DFT results

Calculations on ErSO$_5$H (#14) with r²SCAN yield a formation energy of -2.31 eV/atom. Calculations on Ga$_2$In (#139) with r²SCAN yield a formation energy of 0.12 eV/atom. With r²SCAN, we obtain for GaAuLa$_2$ (#11) a formation energy of -0.74 eV/atom. With r²SCAN, we obtain for SnIn$_3$Sr$_3$ (#12) a formation energy of -0.58 eV/atom. Calculations on BiPdSr (#109) with r2SCAN+rVV10 yield a formation energy of -0.80 eV/atom. Calculations on GaPd$_3$La$_2$Si$_4$ (#115) with r²SCAN yield a formation energy of -0.86 eV/atom. With r²SCAN, we obtain for Ag$_3$YCa$_2$ (#65) a formation energy of -0.29 eV/atom. With r²SCAN, we obtain for Ca3(SO4)3·2H2O (C2) a formation energy of -2.04 eV/atom. With r2SCAN+U, we obtain for Sr2YbCu2O4Cl2 (I4/mmm) a formation energy of -2.35 eV/atom. With r²SCAN, we obtain for AuPd$_4$Sc (#65) a formation energy of -0.62 eV/atom. Calculations on LiSc2Te3 (Immm) with r2SCAN+rVV10 yield a formation energy of -1.36 eV/atom. Calculations on NaV2Br8 (C2/m) with r2SCAN+U+rVV10 yield a formation energy of -0.98 eV/atom.